compound & space group & case & method & remark & result & experiment \\
\hline
CaYSe$_{2}$ & R$\bar{3}$m & Cl substituting for Se, substituted fraction x = 1/14 & r2SCAN meta-GGA & - & unit cell dimension a 4.089 Å; c lattice constant 20.41 Å; avg. dopant–NN distance (6 neighbors) 3.016 Å; relative change in volume per atom -0.440 % & - \\
ordered SrAg$_{2}$Sn$_{0.5}$Ge$_{1.5}$ & P$\bar{4}$m2 & neutral Ge-on-Ag antisite (site 3 of 3), supercell of 30 atoms & HSE06 hybrid DFT & - & density of states within about 0.4 eV of the Fermi energy 0.336 states/eV per atom & - \\
orthorhombic CuGeO3 & Pmma & sheet, 2 layers & HSE03 & not the ground state & electron affinity 4.92 eV & - \\
Y$_{3}$NbRu$_{4}$ & P4/mmm & neutral Y monovacancy (14-fold site), 32-atom cell, μ$_{i}$ = μ$_{i}$(pure element) & DFT (PBEsol) & - & formation energy 4.49 eV & - \\
TiCo$_{6}$Al$_{5}$ & Cmmm & (010) face, thickness t = 12.0 Å & HSE12 & - & computed energy band gap 0.00 eV & - \\
Ca$_{3}$Ag$_{2}$Zn$_{7}$ & R$\bar{3}$m & - & DFT (PBEsol) & - & mean atomic volume 18.5 Å³ per atom & - \\
Y$_{2}$Sb & P4/nmm & (100) face, thickness t = 11.0 Å & r2SCAN+SOC & - & computed energy band gap 0.00 eV & - \\
BaSrMgH6 & P3m1 & - & DFT (PBEsol) & - & optical absorption threshold at 10 per micron 3.346 eV; R at 589 nm 17.99 %; refractive index at 589 nm 2.473; imaginary part of the refractive index at 589 nm 0.000; refractive index at 193 nm 1.658; imaginary part of the refractive index at 193 nm 1.652 & - \\
Rh$_{8}$Co & I4/mmm & - & r2SCAN meta-GGA & not the ground state & total magnetic moment per atom 0.23 μ_B/atom & - \\
BaSr$_{3}$Pd & I4mm & (100) face, thickness t = 6.0 Å & r2SCAN meta-GGA & - & density of states within about 0.2 eV of the Fermi energy 0.726 states/eV per atom & - \\
WO3 & Pbcn & Ti substituting for W, 1 in 8 & r2SCAN meta-GGA & doubtful: the k-mesh, or the interpolation on it, may be too coarse & net spin magnetisation per cell 2 μ_B; max. atomic spin moment m$_{s}$ 0.318 μ_B & - \\
rock-salt CdS & Fm-3m & Lu substituting for Cd, 3.7% Lu & r2SCAN meta-GGA & - & computed widest DOS gap near the Fermi level E$_{F}$ 0.847 eV; computed HOMO-LUMO gap 0.000 eV & undoped CdS (hexagonal, P63mc): band gap 2.42 eV \\
AgO₃Se & P2₁/m, no. 11 & 2D sheet, 2 layers & r2SCAN+D3(BJ) & - & vacuum work function 5.92 eV & - \\
ordered Sr$_{0.5}$Ca$_{1.5}$Ge & Pmc2$_{1}$ & (110) face, thickness t = 8.5 Å & HSE06 hybrid DFT & - & average nearest-neighbor distance 3.020 Å; extent of the slab's atomic coordinates along the surface normal 7.493 Å; minimum nearest-neighbour distance 2.951 Å & - \\
ordered CdS$_{0.6}$Se$_{0.2}$Te$_{0.2}$ & Imm2 & - & HSE06 hybrid DFT & - & mean atomic volume 28.0 Å³ per atom & - \\
Sc$_{3}$NiZn$_{2}$ & Cmmm & - & HISS & - & density of states within about 0.2 eV of the Fermi energy 0.492 states/eV per atom & - \\
PbSn$_{4}$S$_{5}$ & I4 & (100) face, thickness t = 18.3 Å & HISS & doubtful: it includes the strain energy of another functional's geometry & surface energy per unit area -0.27 J m⁻² & - \\
Rb$_{2}$LiCrBr$_{6}$ & P$\bar{3}$m1 & K substituting for Rb, substituted fraction x = 1/6 & HLE17 & - & net spin magnetisation per cell 9 μ_B; max. atomic spin moment m$_{s}$ 3.358 μ_B & - \\
Mn$_{2}$FeCo & I$\bar{4}$m2 & neutral Fe monovacancy, supercell of 32 atoms & DFT (PBEsol) & doubtful & mean radial displacement of the defect's first coordination shell (positive outward) -0.017 Å; greatest distance moved by any host atom 0.044 Å & - \\
Ga$_{2}$S$_{2}$Te & I4$_{1}$md & Re substituting for Ga, substituted fraction x = 1/16 & HSE06 hybrid DFT & - & computed widest DOS gap near the Fermi level E$_{F}$ 1.439 eV; computed HOMO-LUMO gap 1.439 eV & - \\
RuAg$_{6}$Ir$_{2}$ & Immm & - & PBEsol+DMFT & - & largest paramagnetic-state d-shell local moment at long times 0.767 μ_B; highest instantaneous on-site magnetic moment of the d electrons 1.683 μ_B; quasiparticle mass enhancement factor m*/m$_{b}$ 1.397 & - \\
Hf2Ga5 & P4/mbm & - & MACE-MPA-0 (machine-learned potential) & - & formation energy per atom -0.31 eV atom⁻¹ & - \\
Ti2In3 & P4/m & Ta substituting for Ti, 1 in 12 & mBEEF & - & density of states within about 0.4 eV of the Fermi energy 0.583 states/eV per atom & - \\
CaBiO$_{3}$ & P2$_{1}$/c & (010) face, thickness t = 6.0 Å & HSE06 hybrid DFT & - & computed energy band gap 2.27 eV & - \\
LaCu$_{7}$O$_{12}$ & Im$\bar{3}$ & Pt substituting for Cu (6-fold site), substituted fraction x = 1/14 & HSE06 hybrid DFT & doubtful: the cells may be in different spin or electronic states, so their differences needn't come from the stated change & density of states within about 0.4 eV of the Fermi energy 0.246 states/eV per atom & - \\
PdP$_{3}$ (palladium triphosphide) & Im$\bar{3}$ & S substituting for P, substituted fraction x = 1/24 & r2SCAN+rVV10 & - & substitutional energy 0.38 eV & - \\
PdNi$_{2}$ & P$\bar{3}$m1 & (10$\bar{1}$0) face, thickness t = 4.5 Å & HSE06 hybrid DFT & doubtful & vacuum work function 4.43 eV & - \\
AgBi$_{2}$O$_{3}$F & P2$_{1}$/m & - & DFT (PBEsol) & - & mean atomic volume 16.1 Å³ per atom & - \\
rock-salt magnesium selenide & - & Be substituting for Mg, substituted fraction x = 1/27 & DFT (PBEsol) & - & substitutional energy 2.18 eV & - \\
NbMo & Fd$\bar{3}$m & (001) face, thickness t = 12.8 Å & r2SCAN meta-GGA & - & computed energy band gap 0.00 eV & - \\
Ca4AuGa3 & Pmm2 & neutral Ca vacancy (next to 4 Au and 3 Ga), 32-atom cell, from the pure elements & HSE06 hybrid DFT & doubtful: it includes the strain energy of another functional's geometry & formation energy 1.60 eV & - \\
K$_{2}$H$_{2}$VOF$_{5}$ & C2/c & neutral vanadium monovacancy, supercell of 44 atoms & PBEsol+U & - & net spin magnetisation per cell 3 μ_B; max. atomic spin moment m$_{s}$ 1.024 μ_B & - \\